| crystal | system | functional | remark | result |
|---|---|---|---|---|
| Si | Hf_{i} defect, charge 0, spin 1, about C3v symmetry, nucleus: Si with 4 Si at 2.34 to 2.46 Å and 1 Hf at 2.77 Å, 2.77 Å from the atom with the most spin, mean of 3 alike | hybrid DFT (HSE06) | the ground state is unsure; sensitive to the k-mesh; the isotropic part lacks core polarization | ²⁹Si HFC Axx (principal value of smallest magnitude) 3.06 MHz; ²⁹Si hyperfine parameter A2 (principal values ordered by magnitude) 3.96 MHz; largest-magnitude principal value of the ²⁹Si hyperfine tensor -13.9 MHz |
| one Cl atom on free-standing graphene with a six-atom hole (one ring) whose 6 rim atoms are replaced by N | - | r2SCAN+rVV10 | - | zero-point correction to the barrier to pass through the sheet from where it lands 0.00 eV |
| CH3O(ads) on NiSi(111), mixed Ni–Si termination | cell cross-section 1.16 nm^2 | rev-vdW-DF2 | the surface itself rearranges; at best metastable in rev-vdW-DF2; may be far too high, as forms that rebuild the surface were set aside | work function of the adsorbate-covered surface at 12.1 per nm² 2.71 eV; mean net charge per adsorbate from Bader analysis, coverage 12.1 per nm² -0.83 e |
| zinc blende Ga0.75Sc0.25N with compensating vacancies on 4.17% of the cation sites and compensating vacancies on 4.17% of the N sites | stress-free, one quasi-random Ga34Sc12N46 cell | HSE06 on r2SCAN+rVV10 geometries | not checked against measurements | E − Ewz 84.6 meV per formula unit |
| am-InGaZnO4 with a surface OH concentration of 6.9 per nm² | Cl atom (bonded to Ga of the surface) of reacted SiHCl3 (split into Cl2HSi (on O) and Cl (on Ga)), surface coverage 0.86 nm⁻² | r2SCAN+rVV10 | one small patch, and a learned potential made the glass; the surface is metastable, as it has a lower form; other products may be lower | adsorbate–surface Cl–Ga bond length 2.17 Å; z coordinate relative to the highest non-hydrogen atom of the slab without adsorbate 1.0 Å |
| tetragonal (P42/nmc) ZrO2 with Mn on 9.38% of the cation sites and compensating vacancies on 4.69% of the O sites | stress-free, one quasi-random Zr29Mn3O61 cell | DFT (PBEsol) | the same calculation in r2SCAN+rVV10 missed its lab check; a more distorted form of the stress-free polar phase is lower; an electronic state is unsure | relative energy with respect to the ferroelectric Pca2_1 phase -31.9 meV per formula unit |
| hydroxylated (101) face of α-cristobalite SiO2 with 4.9 OH nm⁻² present as single silanols | band of the Si-O stretch of OH bonded to Si (mixed with the motion of the slab's own bonds; the 3rd highest in wavenumber of 3 such; one mode per cell) at the reacting site after the step O-H* + Si(nPr)(OMe)3 → O-Si(nPr)(OMe)2* + MeOH, supercell cross-section 1.6 nm² | r2SCAN+rVV10 | the product may have lower forms | mean bond distance of the stretching bonds 1.631 Å; bond-projected interatomic force constant in Cartesian coordinates 25.8 eV/Å²; assigned motion's contribution to the vibrational band 77 % |
| Mo(110)-(2×1) with 0.5 ML of O in threefold hollow sites | S atom (bonded to 2 C, and to Mo of the surface) of intact adsorbed thiophene, surface coverage 0.89 nm⁻² | PBEsol ΔSCF on r2SCAN+rVV10 geometries | not checked against measurements | core-level S 2p3/2 binding-energy shift (relative to S bonded to 2 C in gaseous thiophene, after adding the adsorbate-free surface's work function) -0.78 eV |
| porous OSG (SiCOH) with CH3/Si = 2/3 (Si27C18O45H54 cell) | reaction Si-O + NH3 → Si-NH2 + H-O of one molecule with one Si-O bond, at a typical Si–O–Si linkage of 141°, breaking bond 1.62 Å, target Si bonded to 3 O and 1 C, leaving O to 2 Si | rev-vdW-DF2 on r2SCAN+rVV10 geometries | the same calculation in r2SCAN+rVV10 missed its lab check on reaction energies; the glass is a bond-switching model | ΔE_rxn (vs. free molecule + empty glass, negative = favourable) 0.62 eV |
| Rh_3/TiN(111)-Ti (clean surface, Ti-terminated) | most favorable adsorption geometry found, cluster unreacted with the surface | r2SCAN+rVV10 | this method missed its lab check; the program warned about an electronic state; the slab's magnetism may be an artefact | cluster binding energy per atom vs. separated adatoms on the surface (positive = bound) 0.17 eV; detachment energy of one atom to an isolated adatom 0.31 eV |
| elementary step *SiOC(CH3)(CHC(CH3)(O)) → *acac + *Si over Ru(0001) | acac: acetylacetonate | harmonic transition-state theory on rev-vdW-DF2 | this method missed its lab check on barriers | log10 of the rate constant of the forward reaction in s⁻¹ at 200 °C 8.3; log10 of the rate constant of the forward reaction in s⁻¹ at 300 °C 9.1; log10 of the rate constant of the forward reaction in s⁻¹ at 400 °C 9.7; log₁₀(k_−1/s⁻¹), reverse step, per site with θ = 1 for each reacting adsorbate, T = 300 °C 8.4 |
| single Cu interstitial in amorphous SiO2 containing one OH group for every six Si atoms | charge q = +2, EF − E_VBM = Eg/2, mean of the per-cell minimum-energy sites | DFT (r2SCAN) | not checked against measurements; the glass is a bond-switching model | solution energy referenced to bulk Cu 4.25 eV; solution energy relative to a free Cu atom 0.35 eV |
| amorphous Al2O3 film surface with an areal OH density of 7.2/nm² | reaction O-H* + HfCp(OMe)3 → O-Hf(C5H5)(OMe)2* + MeOH (HfCp(OMe)3 = (cyclopentadienyl)trimethoxohafnium), simulation cell cross-section 1.11 nm² | r2SCAN+rVV10 | one patch of a glass that a learned potential made; the slab has a lower form | lower bound on ν_imag of the transition state 665 1/cm; ZPE correction to the transition-state energy, relative to the separated reactants 0.05 eV |
| [CrCl2(OH)2(H2O)2]− in water | octahedral coordination, spin quartet | B3LYP-D4/C-PCM with no outer waters | - | minimum Cr–Cl bond length 2.397 Å; maximum Cr–Cl bond length 2.402 Å; r(Cr-OH) 1.903 Å; r_min(Cr–O_water) 2.146 Å; longest Cr–O(aqua) distance 2.166 Å |
| gas-phase formation of ScHCl2 and AlH2Cl from ScCl3 and AlH3 via ligand exchange | - | ωB97X-D3(BJ) | - | S(products) − S(reactants) at 298 K and 1 bar 24.9 J/(mol K); ZPE correction to ΔH_rxn -0.6 kJ mol⁻¹ |
| an O vacancy with added S near the interface of amorphous Al2O3 on amorphous InGaZnO4 | 2.0 Å into the amorphous Al2O3 from interface 1 | DFT (r2SCAN) | one site in one model; a metastable level in HSE06; the same calculation in HSE06 missed its lab check | trap energy ET − EV for the +1/0 transition, with respect to the a-InGaZnO4 valence band 0.43 eV |